Calculated properties

| Crystal | Space group | Functional | Remark | ΔH<sub>f</sub> [eV atom⁻¹] |
|---|---|---|---|---|
| intermetallic VMo<sub>7</sub> | P4/mmm, #123 | SevenNet-0 (machine-learned potential) | - | 0.0 |
| MoHfSi<sub>4</sub>C<sub>6</sub> | Pmm2, #25 | WC | doubtful: it includes the strain energy of another functional's geometry | 0.0 |
| ZnAlBiTe (zinc aluminum bismuth telluride) | R3m, #160 | PET-OMat-S (machine-learned potential) | - | -0.2 |
| intermetallic SrCaRhGa | R3m, #160 | HSE | doubtful: it includes the strain energy of another functional's geometry | -0.5 |
| Al<sub>2</sub>GaBAs<sub>4</sub> | Pmm2, #25 | r²SCAN+rVV10 | - | -0.3 |
| intermetallic Mg<sub>2</sub>PdAg | Fm-3m, #225 | GGA-PBEsol | - | -0.5 |
| Zn<sub>2</sub>SrBa<sub>3</sub>As<sub>2</sub>Sb<sub>2</sub> | Pm, #6 | r²SCAN | - | -1.1 |
| intermetallic CoNiCuAl<sub>2</sub> | P3m1, #156 | DFT-LDA | - | -0.3 |
| NbTiWSi<sub>6</sub> (niobium titanium tungsten silicide) | P2, #3 | HSE | doubtful: it includes the strain energy of another functional's geometry | -0.5 |
| Ag2AuSn2 | P3m1 | SOGGA | - | 0.0 |
| intermetallic Mg<sub>2</sub>La<sub>3</sub>Ag | P4/mmm, #123 | r²SCAN+D3(BJ)-ATM | - | -0.2 |
| Cu2InAlTe2Se2 | P1 | DFT-LDA | - | -0.4 |
| HgAg<sub>2</sub>GeTe<sub>3</sub>S | Cm, #8 | HSE | - | -0.2 |
| intermetallic Zr<sub>4</sub>AgAl<sub>3</sub> | Pmmm, #47 | GGA-PBEsol | - | -0.4 |
| Na<sub>2</sub>CaCd<sub>2</sub>Te<sub>4</sub> (sodium calcium cadmium telluride) | C2/m, #12 | PBEsol+D3 | doubtful: it includes the strain energy of another functional's geometry | -0.8 |
| intermetallic Nb<sub>2</sub>VW | Fm-3m, #225 | HSE | - | 0.0 |
| intermetallic Ag<sub>2</sub>In | C2/c, #15 | HSE | - | -0.1 |
| Nb<sub>5</sub>As<sub>2</sub>P<sub>3</sub> | P-6m2, #187 | r²SCAN+SOC | - | -1.0 |
| Tl<sub>2</sub>PtF<sub>6</sub> (thallium platinum fluoride) | Fm-3m, #225 | r²SCAN | - | -1.8 |
| Ga<sub>2</sub>Al<sub>2</sub>P<sub>2</sub>NSb | Pmm2, #25 | HSE | - | -0.4 |
| Hf4RhZn | P4/mmm | optB88-vdW | doubtful: it includes the strain energy of another functional's geometry | -0.4 |
| PbSnK4Se2Te2 | Pm, No. 6 | GGA-PBEsol | - | -0.8 |
| CaMgS<sub>2</sub> (calcium magnesium sulfide) | R-3m, #166 | PET-OMAD-S (machine-learned potential) | - | -1.8 |
| NiNb<sub>2</sub>O<sub>6</sub> (nickel niobium oxide) | C2/m, #12 | vdW-DF | doubtful: it includes the strain energy of another functional's geometry | -2.4 |
| Y<sub>2</sub>Ge<sub>2</sub>O<sub>7</sub> | C2/m, #12 | DFT-LDA | doubtful: it includes the strain energy of another functional's geometry | -2.9 |
| LaIrZn | P-6m2 | GGA-PBEsol | - | -0.5 |
| Sr<sub>2</sub>CaS<sub>3</sub> (strontium calcium sulfide) | P-3m1, #164 | GGA-PBEsol | - | -2.2 |
| HfZrNbN3 | P-6m2 | vdW-DF3-opt1 | doubtful: it includes the strain energy of another functional's geometry | -1.8 |
| Na2AgAuS2 | P-6m2 | r²SCAN | - | -0.7 |
| Cs<sub>2</sub>AuI (cesium gold iodide) | Cmcm, #63 | WC | doubtful: it includes the strain energy of another functional's geometry | -0.9 |
| Au<sub>3</sub>PS<sub>4</sub> | I-42m, #121 | HSE | doubtful: it includes the strain energy of another functional's geometry | 0.0 |
| intermetallic SrCa<sub>2</sub>LaRh | P4/mmm, #123 | HSE | - | -0.3 |